1. Hf₄ZnInN₂ (P6̄m2), neutral Zn-on-In antisite defect (Zn_In), supercell size: 32 atoms, reference: pure elements: DFT-PBEsol ΔEf 0.38 eV